DFT results

A neutral missing O atom (site 3 of 4) in magnesium zinc oxide MgZnO2 in Cmmm (24-atom supercell) was studied in hybrid DFT (HSE06), where its calculated largest eigenvalue gap in the neighborhood of the Fermi level equals 2.002 eV and its calculated HOMO-LUMO energy gap ΔE_HL equals 2.002 eV. Experiment gives Mg0.5Zn0.5O (alloy) a band gap of 4.5 eV (film, metastable solid solution).
The (1 1 0) surface plane of Ti-Rh-Zn compound Ti3RhZn2 in P4mm (thickness t = 4.4 Å) was studied in hybrid DFT (HSE06) (remark: doubtful: it includes the strain energy of another functional's geometry), where its surface energy γ equals 1.84 J/m^2.
A neutral missing Mg atom (8-fold site) in Mg-Rh-Zn compound Mg4Rh5Zn in P4/mmm (40-atom supercell, referenced to the pure elements) was studied in DFT (PBEsol), where its E_form equals 3.36 eV.
A neutral Ti interstitial in scandium titanium vanadium oxide ScTi2VO6 in R3 (40-atom supercell) was studied in hybrid DFT (HSE06) (remark: doubtful), where its net spin magnetic moment per cell equals 4 μ_B and its highest spin moment of any atom equals 2.445 μ_B.
The (1 1 1) surface plane of L12 MnPd3 in Pm-3m (thickness t = 4.4 Å) was studied in HISS, where its magnetization M equals 1.29 Bohr magnetons per atom.
The (001) surface of MoNiB2 in Pnma (13.4 Å film) was studied in hybrid DFT (HSE06), where its electronic density of states near the Fermi level (within about 0.2 eV) equals 0.193 states/eV per atom.
Br4Cs2I2Th in I4/mmm was studied in DFT (PBEsol), where its formation energy per atom equals -1.85 eV/atom.
the barium lead zirconium oxide Ba2PbZr3O9 in C2 was studied in LAK (remark: doubtful: it includes the strain energy of another functional's geometry), where its E_mix (ref. PbZrO3 and BaZrO3, both Amm2) equals 4.454 meV atom⁻¹.